{"compound": "titanium carbide (TiC)", "space_group": "Fm-3m, cubic", "system": "P bound to the Ti vacancy", "method": "r²SCAN", "remark": "not checked against measurements; the lowest interstitial has a host atom off its site, which may take a high barrier to reach; in the undisturbed crystal it would dissolve less, bind to vacancies more strongly and perhaps move faster; the lone vacancy reconstructs, with host C displaced off the lattice sites", "common logarithm of the vacancy content per matrix atom that puts half of the P in P–vacancy complexes at 100 °C": -74.5, "common logarithm of the vacancy content per matrix atom that puts half of the P in P–vacancy complexes at 400 °C": -41.0, "common logarithm of the vacancy content per matrix atom that puts half of the P in P–vacancy complexes at 800 °C": -25.5}
{"compound": "cubic strontium titanate", "system": "Mn_Sr", "method": "DD-RSH-CAM", "distance between Mn and its nearest neighbor O in the +3 charge state [Å]": 1.81, "off-center distance of the Mn dopant, charge state +3 [Å]": 1.10, "distance between Mn and its nearest neighbor O in the +1 charge state [Å]": 1.96, "off-center distance of the Mn dopant, charge state +1 [Å]": 0.98, "distance between Mn and its nearest neighbor O in the 0 charge state [Å]": 2.18, "off-center distance of the Mn dopant, charge state 0 [Å]": 0.72}